* amorphous GaZnO_x (Ga/Zn = 1/2), Ga atom (bonded to 4 O; 3.14 Å from the defect) at interstitial H (charge -1; as H on metal; nearest metals Ga at 1.6 Å, Zn at 1.7 Å, Zn at 2.8 Å, Ga at 3.1 Å and Zn at 3.4 Å): r2SCAN (remark: not checked against measurements; a learned potential made the glass; usually not the lowest form at this charge; includes a lasting rearrangement of the glass; without the cell's charged background, about 0.2 eV higher per unit of positive charge; with the core hole its sign may differ) initial-state Ga 1s core-level shift (CLS) from the mean Ga binding energy in the defect-free film -0.04 eV, initial-state Ga 1s core-level shift (CLS) from the same atom's binding energy in the pristine structure -0.25 eV